DFT results

DFT (r2SCAN) gives Nb2VAu (P4/mmm, no. 123) an elastic constant (C11) of 260 GPa, an elastic constant (C12) of 146 GPa, an elastic constant (C13) of 161 GPa, an elastic constant (C33) of 216 GPa, an elastic constant (C44) of 26.7 GPa and an elastic constant (C66) of 46.0 GPa.
r²SCAN+rVV10 predicts that Y6SnSb2Te3 (C2/m, no. 12) has an elastic constant (C11) of 147 GPa, an elastic constant (C12) of 20.0 GPa, an elastic constant (C13) of 23.7 GPa, an elastic constant (C22) of 114 GPa, an elastic constant (C23) of 59.6 GPa and an elastic constant (C33) of 108 GPa.
DFT (r2SCAN) gives Sr2ZnIn2 (C2/m, no. 12) an elastic constant (C46) of 1.7 GPa.
r²SCAN+rVV10 predicts that C10H12N2O4S (P-1, no. 2) has an elastic constant (C11) of 18.4 GPa, an elastic constant (C12) of 7.0 GPa, an elastic constant (C13) of 12.9 GPa, an elastic constant (C22) of 21.7 GPa, an elastic constant (C23) of 9.5 GPa and an elastic constant (C33) of 45.5 GPa.
DFT (r2SCAN) gives AgAu5Sb6 (C2/m, no. 12) an elastic constant (C11) of 110 GPa, an elastic constant (C12) of 62.7 GPa, an elastic constant (C13) of 77.9 GPa, an elastic constant (C22) of 116 GPa, an elastic constant (C23) of 80.0 GPa and an elastic constant (C33) of 96.7 GPa.
r²SCAN+rVV10 gives LiTl2RhCl6 (P-3m1) an elastic constant (C11) of 48.1 GPa, an elastic constant (C12) of 16.9 GPa, an elastic constant (C13) of 6.3 GPa, an elastic constant (C33) of 38.6 GPa, an elastic constant (C44) of 1.7 GPa and an elastic constant (C14) of 0.9 GPa.
DFT (r2SCAN) predicts that ordered Mg0.5Zn0.5 (Cmcm, no. 63) has an elastic constant (C11) of 76.1 GPa, an elastic constant (C12) of 30.9 GPa, an elastic constant (C13) of 33.7 GPa, an elastic constant (C22) of 133 GPa, an elastic constant (C23) of 31.6 GPa and an elastic constant (C33) of 132 GPa.
r²SCAN+rVV10 gives CaAl2Se4 (Cccm) an elastic constant (C11) of 119 GPa, an elastic constant (C12) of 21.2 GPa, an elastic constant (C13) of 21.1 GPa, an elastic constant (C22) of 64.8 GPa, an elastic constant (C23) of 18.3 GPa and an elastic constant (C33) of 69.2 GPa.
DFT (r2SCAN) gives VO2F (vanadium dioxyfluoride) (P1, no. 1) an elastic constant (C11) of 72.7 GPa, an elastic constant (C12) of -12.4 GPa, an elastic constant (C13) of 28.9 GPa, an elastic constant (C22) of 44.5 GPa, an elastic constant (C23) of 13.4 GPa and an elastic constant (C33) of 142 GPa.
r²SCAN+rVV10 predicts that C8H16CuN8Ni (P-1, no. 2) has an elastic constant (C24) of -0.2 GPa, an elastic constant (C25) of -1.4 GPa, an elastic constant (C26) of 2.0 GPa, an elastic constant (C34) of 5.3 GPa, an elastic constant (C35) of 6.9 GPa and an elastic constant (C36) of 1.8 GPa.
DFT (r2SCAN) gives Li7Nb12O24 (P-1, no. 2) an elastic constant (C11) of 429 GPa, an elastic constant (C12) of 140 GPa, an elastic constant (C13) of 22.7 GPa, an elastic constant (C22) of 421 GPa, an elastic constant (C23) of 19.7 GPa and an elastic constant (C33) of 131 GPa.
DFT (r2SCAN) gives TbAu3Al7 (R-3c) an elastic constant (C11) of 186 GPa, an elastic constant (C12) of 75.0 GPa, an elastic constant (C13) of 65.7 GPa, an elastic constant (C33) of 246 GPa, an elastic constant (C44) of 83.5 GPa and an elastic constant (C14) of -1.9 GPa.
DFT (r2SCAN) gives BaCaMgF6 (P-31c, no. 163) an elastic constant (C11) of 96.6 GPa, an elastic constant (C12) of 52.8 GPa, an elastic constant (C13) of 45.5 GPa, an elastic constant (C33) of 63.0 GPa, an elastic constant (C44) of 32.6 GPa and an elastic constant (C15) of 11.0 GPa.
DFT (r2SCAN) gives Ho3SbO3 (C2/m) an elastic constant (C44) of 44.9 GPa, an elastic constant (C55) of 54.6 GPa, an elastic constant (C66) of 51.9 GPa, an elastic constant (C15) of 7.0 GPa, an elastic constant (C25) of 4.3 GPa and an elastic constant (C35) of -9.1 GPa.
DFT (r2SCAN) predicts that HfNbCS (P-6m2, no. 187) has an elastic constant (C11) of 340 GPa, an elastic constant (C12) of 102 GPa, an elastic constant (C13) of 127 GPa, an elastic constant (C33) of 357 GPa and an elastic constant (C44) of 141 GPa.
DFT (r2SCAN) gives Li4P2O8·4H2O (P2_1/c, no. 14) an elastic constant (C46) of -1.4 GPa.
DFT (r2SCAN) predicts that anhydrous carnotite (KUVO6) has an elastic constant (C44) of 36.0 GPa, an elastic constant (C55) of 17.2 GPa, an elastic constant (C66) of 14.2 GPa, an elastic constant (C15) of -7.5 GPa, an elastic constant (C25) of -11.2 GPa and an elastic constant (C35) of -27.4 GPa.
r²SCAN+rVV10 predicts that GaSiAsSe (P3m1, no. 156) has an elastic constant (C11) of 128 GPa, an elastic constant (C12) of 28.7 GPa, an elastic constant (C13) of 12.2 GPa, an elastic constant (C33) of 27.1 GPa, an elastic constant (C44) of 8.7 GPa and an elastic constant (C14) of -5.0 GPa.
DFT (r2SCAN) gives Na3Cu(NO3)(P2O7)·3H2O (P21/m) an elastic constant (C46) of -3.9 GPa.
DFT (r2SCAN) gives CaRhIrSi2 (I-4m2, no. 119) an elastic constant (C11) of 282 GPa, an elastic constant (C12) of 114 GPa, an elastic constant (C13) of 73.6 GPa, an elastic constant (C33) of 211 GPa, an elastic constant (C44) of 83.5 GPa and an elastic constant (C66) of 134 GPa.
r²SCAN+rVV10 predicts that HgIn6Te4 (P-1, no. 2) has an elastic constant (C44) of 8.8 GPa, an elastic constant (C55) of 8.2 GPa, an elastic constant (C66) of 11.7 GPa, an elastic constant (C14) of -0.7 GPa, an elastic constant (C15) of 2.7 GPa and an elastic constant (C16) of -0.9 GPa.
DFT (r2SCAN) predicts that YTiTaO6 (P21/c) has an elastic constant (C44) of 74.5 GPa, an elastic constant (C55) of 78.4 GPa, an elastic constant (C66) of 106 GPa, an elastic constant (C15) of 6.4 GPa, an elastic constant (C25) of 5.4 GPa and an elastic constant (C35) of 5.1 GPa.
DFT (r2SCAN) predicts that SrSc(PO4)2 (C2/m, no. 12) has an elastic constant (C11) of 67.2 GPa, an elastic constant (C12) of 47.3 GPa, an elastic constant (C13) of 44.2 GPa, an elastic constant (C22) of 171 GPa, an elastic constant (C23) of 59.8 GPa and an elastic constant (C33) of 101 GPa.
r²SCAN+U+rVV10 gives Ti7Br16 (P21/c) an elastic constant (C44) of 14.6 GPa, an elastic constant (C55) of 9.7 GPa, an elastic constant (C66) of 14.9 GPa, an elastic constant (C15) of -0.4 GPa, an elastic constant (C25) of -2.4 GPa and an elastic constant (C35) of -0.3 GPa.
DFT (r2SCAN) predicts that MnPd4Al (Cmmm, no. 65) has an elastic constant (C11) of 226 GPa, an elastic constant (C12) of 146 GPa, an elastic constant (C13) of 109 GPa, an elastic constant (C22) of 192 GPa, an elastic constant (C23) of 150 GPa and an elastic constant (C33) of 224 GPa.
r²SCAN+rVV10 gives C5H11Cl3GaN (P-1, no. 2) an elastic constant (C24) of 0.3 GPa, an elastic constant (C25) of 1.6 GPa, an elastic constant (C26) of 0.1 GPa, an elastic constant (C34) of 1.6 GPa, an elastic constant (C35) of -2.6 GPa and an elastic constant (C36) of -0.1 GPa.
DFT (r2SCAN) gives SrFe2Ga3 (Cmcm) an elastic constant (C44) of 60.3 GPa, an elastic constant (C55) of 40.3 GPa and an elastic constant (C66) of 33.0 GPa.
DFT (r2SCAN) predicts that Li3In2 (R-3m, no. 166) has an elastic constant (C11) of 86.5 GPa, an elastic constant (C12) of 16.5 GPa, an elastic constant (C13) of 5.1 GPa, an elastic constant (C33) of 81.6 GPa, an elastic constant (C44) of 22.5 GPa and an elastic constant (C14) of -16.4 GPa.
DFT (r2SCAN) gives antiperovskite Ca3GeN an elastic constant (C11) of 112 GPa, an elastic constant (C12) of 35.0 GPa and an elastic constant (C44) of 45.6 GPa.
DFT (r2SCAN) gives MoNiRh2 (Pmmn, no. 59) an elastic constant (C11) of 491 GPa, an elastic constant (C12) of 170 GPa, an elastic constant (C13) of 207 GPa, an elastic constant (C22) of 457 GPa, an elastic constant (C23) of 187 GPa and an elastic constant (C33) of 430 GPa.
r²SCAN+U predicts that CaFeP2O7 (P-1) has an elastic constant (C24) of -2.5 GPa, an elastic constant (C25) of 20.5 GPa, an elastic constant (C26) of 31.4 GPa, an elastic constant (C34) of 2.6 GPa, an elastic constant (C35) of -5.5 GPa and an elastic constant (C36) of -4.1 GPa.
DFT (r2SCAN) predicts that Sc3AsTe2 (C2/c) has an elastic constant (C11) of 121 GPa, an elastic constant (C12) of 38.4 GPa, an elastic constant (C13) of 50.0 GPa, an elastic constant (C22) of 131 GPa, an elastic constant (C23) of 51.9 GPa and an elastic constant (C33) of 114 GPa.